First-principles data

gaseous SiCl3(OtBu), name: (tert-butoxy)trichlorosilane | binary-encounter-Bethe (BEB) theory on Hartree-Fock orbitals with an ωB97M-V threshold (remark: this method missed its lab check) | peak total electron-impact ionization cross section 22.3 Å²
TiN (No. 225), unsupported (100) film with a thickness of 1.06 nm, made, 5 atomic planes, ordered array of 5.6 N adatoms per nm² on the upper surface | DFT (r2SCAN) (remark: the adsorbed layer is unstable against desorbing as molecules) | height of N above the film's highest atom 1.14 Å | shortest distance from adsorbed N to N 1.41 Å
SiC (No. 186), interstitial B at the core of the basal 90° Shockley partial dislocation with Si core atoms, 4H polytype, Burgers vector 1/3⟨1-100⟩, line along ⟨11-20⟩, glide plane (0001), core structure: glide set, with the double-period reconstruction, one defect per 12.3 Å of line | DFT (r2SCAN) (remark: not checked against measurements) | transition level above the bulk valence band (+1/0, at the core) 1.33 eV | transition level above the bulk valence band (0/-1, at the core) 2.21 eV | transition level above the bulk valence band (+3/+2, in the bulk) 0.56 eV | transition level above the bulk valence band (+2/+1, in the bulk) 1.12 eV | transition level above the bulk valence band (+1/-1, in the bulk) 2.16 eV
complexation of aqueous Hf(OH)4(H2O)2 by C9H7NO to form Hf(C9H6NO)(OH)3(H2O) plus 2 H2O, ligand, in any protonation state: 8-hydroxyquinolinate | ωB97M-V/C-PCM//B3LYP-D4 with no outer waters (remark: not checked against measurements, and ωB97M-V/SMD's mean absolute error on binding constants is 9.3 log units) | log10 of the equilibrium constant at 25 °C 8.1
orthorhombic Sb2Se3 (No. 62), Si replacing Se, at the 4c position, 3 × Sb at ⟨d⟩ = 2.87 Å | r2SCAN+rVV10 | distance from the Si atom to its nearest neighbour, Se (charge +4) 2.28 Å | displacement of the Si atom from the lattice site (charge +4) 1.32 Å | distance from the Si atom to its nearest neighbour, Se (charge +2) 2.33 Å | displacement of the Si atom from the lattice site (charge +2) 0.66 Å | distance from the Si atom to its nearest neighbour, Se (charge 0) 2.42 Å | displacement of the Si atom from the lattice site (charge 0) 0.83 Å
amorphous In-Ga-Zn oxide (In:Ga:Zn = 2:3:1), Zn atom (bonded to 4 O; 3.92 Å from the defect) at an O vacancy with one H 3.9 Å away (charge -1; as H on metal; the missing O was bonded to 1 In, 2 Ga and 1 Zn; the metals nearest to the vacant site are Zn at 1.5 Å, Ga at 1.8 Å, Ga at 2.1 Å, Zn at 2.6 Å and In at 3.6 Å) | LAK on r2SCAN geometries (remark: such values missed their lab check; a learned potential made the glass; metals trap two of the electrons, and in HSE06 such forms are almost never as stable as charge +1) | quadrupole coupling C_Q of ⁶⁷Zn 18.1 MHz
bare, distorted (100) surface of cubic TaN, surface Ta atom (bonded to 5 N, and to N of the adsorbate; 0.5 Å below the adsorbate-free surface's top heavy atom; one of 3 alike) beside intact adsorbed Zr(NEtMe)4, coverage = 0.65/nm2 | PBEsol ΔSCF on r2SCAN+rVV10 geometries (remark: its lab check passed, but had no case like this; the thin slab distorts; the surface is metastable, as it has a lower form; the slab is probably too thin, so it may be 0.4 eV off) | core-level Ta 4f7/2 binding-energy shift (relative to the substrate's own line) -0.11 eV
rhombohedral LaAlO3 (R-3c), N on O's site next to N on O's site, charge +3, C1 symmetry, local vibrational mode: the only one, mainly a stretch of N-N | HSE06 at r2SCAN's lattice (remark: its lab check passed, but had no case like this) | harmonic wavenumber 1992 cm-1
gaseous BMe2(NC4H8), name: dimethyl(pyrrolidino)borane | ωB97X-D3(BJ) | zero-point energy 5.424 eV
monoclinic ZrO2, Y replacing Zr, M_tot = 1 μ_B at q = 0, M_tot = 0 μ_B at q = -1 | hybrid DFT (HSE06) (remark: the same atoms are lower as another defect; the host also self-traps holes; such energies were too low in their lab check) | vertical photoionization energy (hole release from charge 0) 1.80 eV
CH3OH(ads) → CH3(ads) + OH(ads) on I-covered Mo(321), initial I coverage 6.3 atoms nm⁻², lateral cell area: 1.11 nm² | harmonic transition-state theory on rev-vdW-DF2 (remark: this method missed its lab check on clean surfaces' barriers; a structure isn't fully relaxed; the program warned about an electronic state) | log10 of the forward rate constant in s⁻¹ (200 °C) 1.8 | log10 of the forward rate constant in s⁻¹ (300 °C) 3.9 | log10 of the forward rate constant in s⁻¹ (400 °C) 5.5 | log10 of the backward rate constant in s⁻¹ (300 °C, per site at unit coverages) -7.9 | log10 of the reaction probability per collision from the gas (300 °C, if the layer doesn't block it) -6.8
free-standing ZrO2 slab (parent phase: tetragonal P42/nmc, orientation: (101), cation layers: 6), indexed on a 3.6 × 3.6 × 5.2 Å cell, with 2 H2O taken up on each face, doped with 1 Al for Zr and 1 interstitial H per 45 Å² cell, dopants in the outermost cation layer | LDA on r2SCAN+rVV10 geometries (remark: the same calculation in r2SCAN+rVV10 missed its lab check; the doped film is only metastable with the dopants in the middle) | segregation energy from the film's middle (negative if favorable) -2.082 eV per Al
a-In-Zn-O (cation ratio In:Zn = 5:1), O atom (of a hydroxyl; neighbours In at 2.20 Å (which has 6 O), In at 2.23 Å (6 O), In at 2.29 Å (6 O); H at 0.995 Å; 1.0 Å from the defect) at interstitial H (charge +1; as a hydroxyl; nearest metals In at 2.6 Å, In at 2.7 Å, In at 2.7 Å, In at 2.8 Å and In at 3.0 Å), broadened by 1 eV, energy scale aligned to the experimental peak of ZnO | r2SCAN with a full core hole (remark: such values missed their lab check; a learned potential made the glass) | onset of the O K-edge absorption (where the cross-section reaches 0.25 Mb) 533.43 eV | centroid of the O K-edge absorption (over 528 to 548 eV) 539.13 eV | peak energy of the O K-edge absorption (1st of 2 peaks) 535.1 eV | peak energy of the O K-edge absorption (2nd of 2 peaks) 539.2 eV
Ru (P63/mmc), Cu-F pair (Cu on Ru's site and F off-centre on a vacant Ru site), 96-site supercell, 2.19 Å apart, on lattice sites 2.71 Å apart, sharing 3 host neighbours, F beside 3 Ru | DFT (r2SCAN) | shortest F-Ru distance 2.24 Å | displacement of F off the lattice site 0.77 Å
one S atom on free-standing monolayer h-BN with a six-atom hole (one ring) | r2SCAN+rVV10 (remark: not checked against measurements; roughly relaxed, and needn't be a minimum or a saddle) | energy relative to the free atom (held at the neck of the widest channel) -1.65 eV
wet-etch cleavage of the Sn–O linkage of Sn(OH)3–OIn(OH)2(H2O) by OH⁻ in water, a cluster model of an oxide of In, Ga, Zn or Sn such as IGZO or ITO, explicit solvation by 3 extra waters, 1 molar etchant, hydrolytic mechanism | PBE0-D3(BJ)/SMD//B3LYP-D4 (remark: this method missed its lab check; the change with temperature is unreliable; the metal has fewer neighbors than in many solids, so may react far more easily than its film; the metal may hold too few waters; ωB97M-V's barriers on metals are below measured ones; forms with a further bridge, which can be much lower, were left out) | log10 of the Eyring rate per bond in s⁻¹ (80 °C, 1 mol/L of etchant) 6.6
wurtzite GaN (P63mc), S on N's site next to a vacancy of N, charge +1, C1 symmetry, local vibrational mode: the 2nd highest of 3, in a phonon gap | HSE06 at r2SCAN's lattice (remark: its lab check passed, but had no case like this) | harmonic wavenumber 385 cm-1
amorphous indium gallium zinc oxide with an atomic ratio of In:Ga:Zn = 2:1:1, In atom (bonded to 6 O; 2.63 Å from the defect) at interstitial H (charge +1; as a hydroxyl; nearest metals Ga at 2.3 Å, In at 2.6 Å, In at 2.8 Å, Ga at 3.1 Å and In at 3.2 Å) | DFT (r2SCAN) (remark: not checked against measurements; a learned potential made the glass; includes a lasting rearrangement of the glass; without the cell's charged background, about 0.2 eV higher per unit of positive charge; with the core hole its sign may differ) | initial-state In 1s binding-energy shift (relative to its element's mean in the defect-free film) -0.08 eV | initial-state In 1s binding-energy shift (relative to the same atom without the defect) 0.19 eV
a-Ga-Zn-O (cation ratio Ga:Zn = 1:5), Zn atom (bonded to 4 O; 2.69 Å from the defect) at interstitial H (charge -1; as a hydroxyl; nearest metals Ga at 2.3 Å, Zn at 2.6 Å, Zn at 2.7 Å, Ga at 2.7 Å and Ga at 3.4 Å) | HSE06 on r2SCAN geometries (remark: such values missed their lab check; a learned potential made the glass; metals trap two of the electrons, and in HSE06 such forms are almost never as stable as charge +1; the sign means little, as η is near 1) | quadrupole coupling C_Q of ⁶⁷Zn 23.9 MHz
aqueous oxidation of the Si-Si bond of SiH(OSiH3)2-SiH3 (a cluster model of silicon's native oxide) by ClO⁻, 3 additional explicit water molecules, 1 M etchant, stepwise oxidation | ωB97M-V/C-PCM//B3LYP-D4 (remark: this method missed its lab check; the change with temperature is unreliable; only the oxidant's O transfer was searched, and its Cl transfer may be much faster) | log10 of the Eyring rate per bond in s⁻¹ (80 °C, 1 mol/L of etchant) 6.3
α-cristobalite SiO2(101) surface with 4.9 single silanol groups per nm², band of the Si-O stretch of OH bonded to Hf and Si (one mode per cell) at the reacting site before the step O-HfCl3* + H2Se → O-HfCl2(SeH)* + HCl (earlier: HfCl4 binds at O-H and loses Cl as HCl), A_cell = 1.6 nm² | DFT (PBEsol) (remark: not checked against measurements; less sure, as it couples to atoms that were held) | infrared intensity (per cell, field normal to the surface) 47 km/mol
amorphous indium gallium zinc oxide with an atomic ratio of In:Ga:Zn = 1:2:1, O atom (bonded to 1 In, 1 Ga and 2 Zn; 3.59 Å from the defect) at an O vacancy holding two H (charge +2; as one H on metal and a hydroxyl; the missing O was bonded to 1 In, 1 Ga and 1 Zn; nearest metals Zn at 1.9 Å, Ga at 2.1 Å, In at 2.9 Å, Ga at 3.3 Å and Ga at 3.3 Å) | HSE06 on r2SCAN geometries (remark: such values missed their lab check; a learned potential made the glass) | quadrupole coupling C_Q of ¹⁷O 2.07 MHz
oxygen vacancy (V_O) in the vicinity of the SiO2/Ge(001) interface, 0.5 Å into the amorphous SiO2 from interface 1, total charge +1, reaction: Si-H-Ge → Si-Ge + H on a nearby anion | HISS (remark: one path at one site in one model; the products have a lower arrangement; not checked against measurements) | reverse barrier 2.03 eV | reaction energy (final less initial state) -0.13 eV
Sc,P-codoped polar orthorhombic HfO2 (Pca2₁) with 6.25% Sc and 6.25% P on the cation sites, unstressed, disorder represented by a single Hf28Sc2P2O64 quasirandom cell | r2SCAN+rVV10 | mean static permittivity (at fixed strain) 24.0 | static permittivity along the long axis a (at fixed strain) 19.0 | static permittivity along b (at fixed strain) 25.3 | static permittivity along the polar axis c (at fixed strain) 27.7
*RhCl(CO)2 + *H → *Rh(CO)2 + *HCl on Rh(111) | harmonic transition-state theory on RPBE//rev-vdW-DF2 (remark: a ligand is bound by another atom than usual; no saddle, and the path may rise further) | log10 of the backward rate constant in s⁻¹ (300 °C, per site at unit coverages) 13.0
InAl7N8 (No. 8), Pd interstitial, chemically ordered alloy | hybrid DFT (HSE06) (remark: a lower state may be missing; a further charge may be stable; this method missed its lab check) | lowest stable charge 0.00 e
alpha-Al2O3 (No. 167), La replacing Al neighboring Hf replacing Al, charge 0, spin 1/2, about C3 symmetry, nucleus: Hf with 6 O at 2.06 to 2.11 Å, part of the defect and with the most spin | DD-PBE0 on HSE06 geometries (remark: hardly checked against measurements for such a metal; the orbital term is left out, and may be large; the isotropic part lacks core polarization) | isotropic ¹⁷⁷Hf hyperfine coupling a -0.33 MHz | axial ¹⁷⁷Hf hyperfine coupling b (A∥ = a + 2b) 8.65 MHz
zero-bias junction of FE Hf0.5Zr0.5O2(001) (Pca2_1) with O-terminated RuO2(100) on both sides, 8 cation planes thick, ordered alloy, rutile RuO2 strained to fit the film, abrupt single-domain model, polarization counted from cubic fluorite, with 1 O removed for each outermost cation at its top interface, at the bottom electrode | PBEsol on r2SCAN+rVV10 geometries (remark: the same calculation in r2SCAN+rVV10 missed its lab check; an electrode reconstructed; sensitive to spin; includes any change in the interface's bonding) | change in the electron barrier on polarization switching (pointing away from the electrode minus toward it) 1.56 eV
amorphous InGaZnO4 slab bearing 6.9 OH per square nanometer of surface, band of the Al-Cl stretch of Cl bonded to Al (one mode per cell) at the reacting site before the step O-AlCl2* + H2O → O-AlCl(OH)* + HCl (earlier: AlCl3 monomer binds at O-H and loses Cl as HCl), A_cell = 1.2 nm² | DFT (PBEsol) (remark: such values missed their lab check in r2SCAN+rVV10; one small patch, and a learned potential made the glass) | harmonic wavenumber 525 cm-1
H-passivated Ge(001)-(2×1), reaction GeH3SiH3(g) + H* → SiH3* + GeH4(g) (exchange with a surface group; the molecule's Si atom gives one of its own H atoms to the leaving group, and takes the surface's) at a surface Ge atom, lateral cell area of 2.56 nm² | r2SCAN+rVV10 | lower bound on the transition state's imaginary frequency 314 cm-1
adsorbate-free GaAs(001)-β2(2×4), neutral Cd atom on Ga's site, lateral cell area of 2.55 nm² | HSE06-D3(BJ)//r2SCAN+rVV10 (remark: r2SCAN+rVV10 missed its lab check; a carrier lies partly on the slab's underside; its electronic state is in doubt; may include the trapping of the dopant's carrier) | segregation energy from the sixth atomic layer to the second atomic layer (a fourfold site) (negative if favourable) -0.18 eV | segregation energy from the sixth atomic layer to the second atomic layer (a threefold site) (negative if favourable) -0.66 eV | segregation energy from the sixth atomic layer to the fourth atomic layer (negative if favourable) -0.53 eV
lone Pt adatom at a square-microfaceted A step on Os(0001) | RPBE (remark: the same calculation in r2SCAN+rVV10 missed its lab check on barriers) | hopping barrier on the upper terrace 0.345 eV | hopping barrier along the step's foot 0.865 eV | barrier for descending the step by a hop, from its upper edge 0.336 eV | Ehrlich-Schwoebel barrier by a hop (descent saddle less terrace saddle) -0.389 eV